Computed values

According to DFT (PBEsol), ZnSe (R3m) (+2% biaxial strain in the (0001) plane, other dimensions held) has a calculated minimum direct band gap of 1.082 eV. Measurements on unstrained ZnSe (F-43m) find a band gap of 2.58 eV (298 K). At the DD-RSH-CAM level, Sr2AgAuO4 (C2/m) ((100)-plane biaxial strain: +1%) shows a calculated minimum direct band gap of 2.479 eV. According to vdW-DF3-opt1, MgCu2SiSe4 (Pmn21) (shear strain of +2.25% between the [010] and [100] directions) has a calculated minimum direct band gap of 0.806 eV. At the rMS-RPBEl level, InNbO4 (Pnc2) (ε_biax = +2.4% in the (001) plane, all other strains zero) shows a calculated minimum direct band gap of 3.296 eV. At the HSE06 hybrid DFT level, B3 MgSe (P = 1.5 GPa) shows a calculated minimum direct band gap of 3.790 eV. When MgSe (zinc blende, F-43m) at ambient pressure is measured, the band gap is 4.05 eV (300 K). According to GW (G0W0@HSE06), LiBaBi (P63/mmc) has a calculated minimum direct band gap of 1.384 eV. According to DFT (PBEsol), Cs3F2Br (P-3m1) has a calculated minimum direct band gap of 4.260 eV. According to HSE06+D3(BJ), MgCd2Cl6 (C2/m) has a calculated minimum direct band gap of 5.366 eV, a hole effective mass (harmonic mean over directions) of 1.520 m0, an isotropic shear modulus μ (Hill approximation) of 12.08 GPa, a Young's modulus (Voigt–Reuss–Hill average) of 31.11 GPa and a ν_VRH of 0.288. At the DD-r²SCANH level, spinel GeSi2N4 (P = 5 GPa) shows a calculated minimum direct band gap of 5.368 eV. At the DFT-LDA level, β-SrCN2 (P = 4 GPa) shows a calculated minimum direct band gap of 4.101 eV. At the rVV10 level, NaBe4As3 (R-3m) shows a calculated minimum direct band gap of 1.521 eV. At the DSH level, HgZnSeS (Cc) (+2.4% axial strain along [010] at fixed cross-section) shows a calculated minimum direct band gap of 1.409 eV. According to r²SCAN+D4, Na2CuBi (Cmcm) has a calculated minimum direct band gap of 0.795 eV. At the TPSSh level, CsRbH2I4 (I422) shows a calculated minimum direct band gap of 4.754 eV. At the HSE06 hybrid DFT level, Pb3SnSTe3 (R3m) (-2% [0001] uniaxial strain) shows a calculated minimum direct band gap of 0.751 eV, a strain-induced change in total energy of 1.389 meV per atom and a σ (uniaxial, tension positive) of -0.768 GPa. According to rMS-RPBEl, CdIn2HfO6 (R3) has a calculated minimum direct band gap of 2.248 eV.